DFT results

With PBEsol, we obtain for hcp Cu [P63/mmc] (at 9 GPa) a lattice constant a of 2.483 angstrom, a unit-cell edge length c of 4.055 angstrom, a density of 9.748 g/cm^3, an average nearest-neighbor distance of 2.483 angstrom, a shortest Cu–X distance (X in the first shell) of 2.483 angstrom and a maximum first-shell Cu–neighbour separation r_max of 2.483 angstrom. When Cu (Fm-3m) at ambient pressure is measured, the density is 8.92 g/cm³ (annealed). Calculations on rutile GeO₂ (+2% uniaxial strain along [100], other dimensions held) with HSE06+D3(BJ) yield a theoretical lowest direct band-gap energy E_dir of 3.321 eV. Measurements on unstrained GeO2 (rutile, P42/mnm) find a band gap of 4.68 eV. With PBEsol, we obtain for monoclinic Ga₆P₄SbAs [No. 6] a conduction-band effective mass of 0.08 m0. With GFN1-xTB (tight binding), we obtain for tetragonal Si₃GeSn₂ [No. 119] (at 3 GPa) (remark: without LO-TO splitting) a highest Γ-point phonon frequency of 391 cm^-1. Calculations on trigonal ordered MoSe₁.₅Te₀.₅ [No. 164] with PBE+D3(BJ) yield a lattice constant a of 3.331 angstrom, a unit-cell edge length c of 25.95 angstrom, a density of 7.411 g/cm^3 and an average nearest-neighbor distance of 2.561 angstrom. With PBEsol, we obtain for Sr2AlTaO6 [P4/mmm] (remark: doubtful) a conduction-band effective mass of 0.40 m0. With PBE, we obtain for trigonal MoTi₂N₃ [No. 164] (at 20 GPa) a near-Fermi-level density of states (DOS, window half-width ≈ 0.2 eV) of 0.467 states/eV per atom. With r²SCAN, we obtain for rhombohedral ReMo [No. 166] (at 16 GPa) (remark: doubtful: it includes the strain energy of another functional's geometry) a H − H(P3m1) of -10.21 meV/atom.